First-principles data

Formula, Case, Functional, Remark, Result
gas-phase reaction SiH3(CF3) → SiH2 + CHF3, -, ωB97M(2)//PBE0-D3(BJ), -, reaction enthalpy ΔHr at T = 298 K 201.4 kJ/mol
gas-phase reaction TaCl4(NHMe) → TaHCl4 + HN=CH2, -, CCSD(T)//PBE0-D3(BJ), not checked against measurements, reaction enthalpy ΔHr at T = 298 K 219.1 kJ/mol
addition VOCl₃(g) + SiH₄(g) → V(SiH₃)(OH)Cl₃(g), -, r2SCAN-D4//ωB97X-D3(BJ), "not checked against measurements; a species has a lower, rearranged form", enthalpy change of the reaction at 298 K 103.8 kJ/mol
the gas-phase addition RuO4 + H2O → RuO3(OH)2, -, ωB97M-V//ωB97X-D3(BJ), "not checked against measurements; a species has a lower, rearranged form", enthalpy change of the reaction at 298 K 104.1 kJ/mol; ΔG of reaction at 100 °C and 1 bar 153.9 kJ/mol; ΔG of reaction at 200 °C and 1 bar 167.5 kJ/mol; ΔG of reaction at 300 °C and 1 bar 181.0 kJ/mol; ΔG of reaction at 400 °C and 1 bar 194.3 kJ/mol
the gas-phase reaction Hf(MeCp)2(CH3)2 + HOSiH2OSiH2OH → Hf(OSiH2OSiH2OH)(MeCp)2(CH3) + CH4, second reactant: a molecular model of a pair of neighbouring silanols; surface modeled: silica, ωB97M-V//ωB97X-D3(BJ), not checked against measurements, enthalpy change of the reaction at 298 K -209.9 kJ/mol; ΔG of reaction at 100 °C and 1 bar -187.2 kJ/mol; ΔG of reaction at 200 °C and 1 bar -179.8 kJ/mol; ΔG of reaction at 300 °C and 1 bar -172.1 kJ/mol; ΔG of reaction at 400 °C and 1 bar -164.0 kJ/mol
gas-phase reaction SiF3(OEt) → SiF3(OH) + C2H4, -, PBE0-D3(BJ), not checked against measurements, "reaction enthalpy ΔHr at T = 298 K 69.4 kJ/mol; ΔS(298 K, 1 bar) for the reaction 157 J/(mol K)"
formation of GeCl₃ and CH₃Cl from GeCl₄ and CH₃ via gas-phase abstraction, -, CCSD(T)//ωB97X-D3(BJ), -, enthalpy change of the reaction at 298 K 42.5 kJ/mol
the gas-phase silylation Hf(CH3O)4 + Si2H6 → Hf(CH3O)3(SiH3) + SiH3OCH3, -, r2SCAN-D4//ωB97X-D3(BJ), not checked against measurements, enthalpy change of the reaction at 298 K 72.4 kJ/mol
the gas-phase ligand exchange RuF5 + BH3 → RuHF4 + BH2F, -, PW6B95-D3(BJ)//ωB97X-D3(BJ), not checked against measurements, enthalpy change of the reaction at 298 K -239.3 kJ/mol
gas-phase reaction MoO2Br2 → MoO2Br + Br, -, r2SCAN-D4//PBE0-D3(BJ), not checked against measurements, reaction enthalpy ΔrH at T = 298 K 367.2 kJ/mol
gas-phase reaction Ga(iPr-amd) + H2O → Ga(OH) + HiPr-amd, "iPr-amd: N,N'-diisopropylacetamidinato", ωB97M(2)//PBE0-D3(BJ), not checked against measurements, reaction enthalpy ΔHr at T = 298 K -7.6 kJ/mol
gas-phase reaction H2 → 2 H, -, PBE0-D3(BJ), not checked against measurements, "reaction enthalpy ΔrH at T = 298 K 414.9 kJ/mol; reaction entropy change, ΔSr, at 298 K and 1 bar 99 J/(mol K)"
gas-phase ligand-exchange reaction Nb(CH₃O)₅ + AlH₃ → NbH(CH₃O)₄ + AlH₂(CH₃O), -, PBE0-D3(BJ)//ωB97X-D3(BJ), not checked against measurements, enthalpy change of the reaction at 298 K -20.0 kJ/mol
gas-phase reaction InEt2(hmds) + H2O → InEt2(OH) + SiMe3(NHSiMe3), hmds: bis(trimethylsilyl)amido, CCSD(T)//PBE0-D3(BJ), not checked against measurements, reaction enthalpy ΔHr at T = 298 K 6.8 kJ/mol
gas-phase reaction cyclo[C(CH3)(SiH3)CHCHCHCH] → cyclo[C(SiH3)CHCHCHCH] + CH3, -, CCSD(T)//PBE0-D3(BJ), not checked against measurements, reaction enthalpy ΔrH at T = 298 K 300.2 kJ/mol
formation of TaBr₄ and CH₃Br from TaBr₅ and CH₃ via gas-phase abstraction, -, CCSD(T)//ωB97X-D3(BJ), the same calculation in ωB97M-V missed its lab check on transition metals' reaction enthalpies; strong spin-orbit coupling is left out, enthalpy change of the reaction at 298 K -16.8 kJ/mol